First-principles data

Formula, Case, Functional, Remark, Result
amorphous MoO3 with 4.1 OH/nm² (model of the native oxide on Mo), "reaction SiMe3(NMe2) → SiMe3* + NMe2* (SiMe3(NMe2) = (dimethylamino)trimethylsilane), 1.46 nm² cell", optB88-vdW//r2SCAN+rVV10, not checked against measurements; one patch of a glass that a learned potential made, "ΔE, separated reactants → adsorbed products -1.44 eV"
CH2C(CH2)NH(a) → CH2C(CH2)N(a) + H(a) on the Cu(111) facet, -, RPBE//rev-vdW-DF2, not checked against measurements, ΔE_rxn (species adsorbed separately) 0.73 eV
rebonded SB steps on clean Si(001)-(2×1), "reaction SiCl2(g) → SiCl2* (addition to dangling bonds; the Si atom bridges the two sites) at two neighbouring rebonded atoms at a step's foot (bare Si and bare Si), 4.73 nm² cell", RPBE//r2SCAN+rVV10, "not checked against measurements; a structure isn't fully relaxed; its electronic state is in doubt; the steps were kept buckled, though a level form with spins is lower in some methods", energy of the product relative to the separated reactants -2.15 eV
reaction Ru(tmm)(CO)3* + O* → Ru(CH2C(CH)CH2)(CO)3* + OH* on Ru(0001), tmm: trimethylenemethane, optB88-vdW//rev-vdW-DF2, this method puts whole depositions too far uphill; a ligand is bound by another atom than usual, ΔE_rxn (species adsorbed separately) -0.06 eV
MoF5_ads + AlH2_ads → MoF4_ads + AlH2F_ads over Mo(110), -, r2SCAN+rVV10//rev-vdW-DF2, this method puts whole depositions too far uphill, ΔE_rxn (species adsorbed separately) -1.39 eV
dissociation step *CoH(PF3)2 → *CoH(PF3) + *PF3 on the (0001) facet of Co, -, rev-vdW-DF2, this method puts whole depositions too far uphill; a ligand is bound by another atom than usual, ΔE_rxn (species adsorbed separately) -0.33 eV
clean TiN(100), "reaction [C4H9S]* + MoF6 → F* + [C4H9S]MoF5* at a full inhibitor layer of butanethiol (bound by BuSH → C4H9S* + ½ H2; 5.6 per nm²), 1.78 nm² cell", rev-vdW-DF2//r2SCAN+rVV10, not checked against measurements; other bonds change too; the reference layer relaxed to a lower form, ΔEr for non-interacting reactants going to non-interacting products 0.66 eV
formation of MoCl3* and NH* from Mo(NH)Cl3* on the Mo/N-terminated (001) facet of β-phase Mo2N, -, rev-vdW-DF2, this method puts whole depositions too far uphill; the program warned about an electronic state, ΔE_rxn (species adsorbed separately) 0.39 eV
bare TiSi2 (C54) (001), "reaction Ru(EtCp)(NC4H4) → C11H12NRu* + H* (by C-H scission; Ru(EtCp)(NC4H4) = (ethylcyclopentadienyl)(pyrrolyl)ruthenium), 1.57 nm² cell", optB88-vdW//r2SCAN+rVV10, not checked against measurements; its electronic state is in doubt; other bonds change too; the slab has a lower form, "ΔE, separated reactants → adsorbed products -3.72 eV"
AlClI2* → AlI2* + Cl* step on the Al-terminated γ-TiAl(110) slab, -, optB88-vdW//rev-vdW-DF2, this method puts whole depositions too far uphill, ΔE_rxn (species adsorbed separately) 0.10 eV
CH3C(CH2)CH3* → CH3C(CH)CH3* + H* on the Si-terminated (10-11) surface of hexagonal MoSi2, -, RPBE//rev-vdW-DF2, not checked against measurements, ΔE_rxn (species adsorbed separately) 0.43 eV
Al(CH3)Cl_ads → Al(CH3)_ads + Cl_ads on aluminum-terminated Al3Ti(110), -, optB88-vdW//rev-vdW-DF2, this method puts whole depositions too far uphill, ΔE_rxn (species adsorbed separately) 0.27 eV
formation of AlH3* and N(CH3)3* from AlH3(N(CH3)3)* on the (111)-oriented Ir surface, -, r2SCAN+rVV10//rev-vdW-DF2, this method puts whole depositions too far uphill; a bond is so stretched that an adsorbate may be little more than its pieces, ΔE_rxn (species adsorbed separately) 0.28 eV
ligand dissociation Ir(CH3NC(CH3)NCH2)* → Ir* + CH3NC(CH3)NCH2* on the mixed Al/Ir-terminated (110) face of IrAl, -, optB88-vdW//rev-vdW-DF2, this method puts whole depositions too far uphill, ΔE_rxn (species adsorbed separately) -0.03 eV
bond-breaking step that turns adsorbed CH3NC(CH3)NCH into adsorbed CH2NC(CH3)NCH plus hydrogen adatom on Al/Co-terminated CoAl(110), -, r2SCAN+rVV10//rev-vdW-DF2, not checked against measurements; the slab's lower magnetic state isn't used, ΔE_rxn (species adsorbed separately) -0.35 eV
amorphous SiO2 with 4.1 OH per nm², "reaction O-H* + O-Co(C5H5)* → (O)2Co* + CpH (later ligand exchange; following O-H* + CoCp2 → O-Co(C5H5)* + CpH; the grafted Co is bonded to one O and one OH of the surface), 1.45 nm² cell", rev-vdW-DF2//r2SCAN+rVV10, not checked against measurements; one patch of a glass that a learned potential made, "ΔE_rxn (separated products) 2.13 eV; reaction energy to the adsorbed products, before desorption 0.87 eV; energy needed to release the adsorbed product into the gas phase 1.26 eV"
reaction Co(Me-amd)* + H* → Co* + HMe-amd* on Co/Si-terminated CoSi(100), "HMe-amd: N,N'-dimethylacetamidine, Me-amd: N,N'-dimethylacetamidinate", optB88-vdW//rev-vdW-DF2, this method puts whole depositions too far uphill, ΔE_rxn (species adsorbed separately) 0.82 eV
the reaction SiI2OH* → SiI2* + OH* on Si-terminated Mo3Si(110), -, optB88-vdW//rev-vdW-DF2, not checked against measurements, ΔE_rxn (species adsorbed separately) 0.42 eV
bare W(110), "reaction Hf(NMe2)4 → Hf(NMe2)3* + NMe2* (Hf(NMe2)4 = tetrakis(dimethylamido)hafnium) at a full inhibitor layer of butanal (bound by butanal → C4H7O* + ½ H2; 4.0 per nm²), 1.48 nm² cell", rev-vdW-DF2//r2SCAN+rVV10, "not checked against measurements; the inhibitors move aside, over an unknown barrier", "ΔE, separated reactants → adsorbed products 0.79 eV"
bond-breaking step that turns adsorbed SiH2CH3 into adsorbed SiHCH3 plus hydrogen adatom on Ni/Si-terminated NiSi(111), -, r2SCAN+rVV10//rev-vdW-DF2, not checked against measurements, ΔE_rxn (species adsorbed separately) -0.58 eV
conversion of adsorbed NbI5 and adsorbed SiCl3 into adsorbed NbI4 and adsorbed SiCl3I on Si-terminated NbSi2(10-12), -, rev-vdW-DF2, this method puts whole depositions too far uphill; the surface itself rearranges, ΔE_rxn (species adsorbed separately) -0.01 eV
clean MgO(100), "ligand transfer O* + CCl4 → O-CCl3* + Cl*, which hands Cl to a top Mg atom (originally bonded to 5 O), 1.41 nm² cell", RPBE//r2SCAN+rVV10, not checked against measurements; the ligand ends on another atom, E(product) − E(separated reactants) -0.36 eV
"H-terminated Si(001)-(2×1) apart from the reaction site, with one Ge atom in the nearest equivalent top-layer site not bonded to the reaction site", "reaction Cl* + H* → HCl(g) (recombinative desorption) at the two atoms of one dimer (Si-Cl and Si-H), 2.36 nm² cell", r2SCAN+rVV10, not checked against measurements, ΔE_rxn (separated products) 3.07 eV
CH2C(a) → CHC(a) + H(a) on the Rh(211) facet, -, RPBE//rev-vdW-DF2, not checked against measurements, ΔE_rxn (species adsorbed separately) -0.46 eV
CHCHCH dissociation into C2H2 and CH on the Si-terminated (011) surface of PtSi (lattice axes b < a < c), -, rev-vdW-DF2, not checked against measurements; the surface itself rearranges, ΔE_rxn (species adsorbed separately) 1.35 eV
amorphous Al2O3 with 7.2 OH per nm², "reaction [C2H3O2]* + WCl5 → Cl* + [C2H3O2]WCl4* at a full inhibitor layer of acetic acid (bound by AcOH + OH* → C2H3O2* + H2O; 5.4 per nm²), less one molecule per cell,, 1.11 nm² cell", HSE06-D3(BJ)//r2SCAN+rVV10, not checked against measurements; one patch of a glass that a learned potential made; the reference layer relaxed to a lower form; the slab has a lower form, "ΔE, separated reactants → adsorbed products -0.53 eV"
reaction Ta((CH3)3CN)(N(CH3)2)3(NH)* + H* → Ta((CH3)3CN)(N(CH3)2)2(NH)* + HN(CH3)2* on N-terminated ε-TaN(10-11), -, r2SCAN+rVV10//rev-vdW-DF2, this method puts whole depositions too far uphill, ΔE_rxn (species adsorbed separately) -0.52 eV
CH3CCH2(ads) → CH2CCH2(ads) + H(ads) on Ni-terminated δ-Ni2Si(100) (axes b < a < c), -, rev-vdW-DF2, not checked against measurements, ΔE_rxn (species adsorbed separately) 0.36 eV
amorphous HfO2 with 6.7 OH/nm², "reaction O-H* + PCl3 → O-PCl2* + HCl, 1.19 nm² cell", HSE06-D3(BJ)//r2SCAN+rVV10, not checked against measurements; one patch of a glass that a learned potential made; other bonds change too, ΔEr for non-interacting reactants going to non-interacting products -0.44 eV
hydroxylated m-ZrO2(-111) slab carrying 4.5 bridging OH per nm², "reaction [C4H9S]* + Ru(tmm)(CO)3 → [C4H9S]Ru(tmm)(CO)2* + CO (Ru(tmm)(CO)3 = tricarbonyl(trimethylenemethane)ruthenium) at a full inhibitor layer of butanethiol (bound by BuSH + OH* → C4H9S* + H2O; 3.0 per nm²), 1.33 nm² cell", rev-vdW-DF2//r2SCAN+rVV10, not checked against measurements, "ΔE, separated reactants → adsorbed products 0.43 eV; ΔEr for non-interacting reactants going to non-interacting products 0.51 eV"
the reaction SiH2Cl* → SiHCl* + H* on Si-terminated NiSi2(111), -, optB88-vdW//rev-vdW-DF2, not checked against measurements, ΔE_rxn (species adsorbed separately) 0.09 eV
"mixed OH- and H-terminated Ge(100)-(2×1), one of each on every dimer, OH all on one side of the dimer row", "reaction O-H* + Hf(NEtMe)4 → O-Hf(NEtMe)3* + HNEtMe (first ligand exchange), 1.28 nm² cell", HSE06-D3(BJ)//r2SCAN+rVV10 with a ωB97M-V cluster correction, not checked against measurements, "energy change on going from the separated reactants to the separated products -1.73 eV; energy of reaction from isolated reactants to adsorbed products, before any product desorbs -2.48 eV; energy needed to release the adsorbed product into the gas phase 0.75 eV"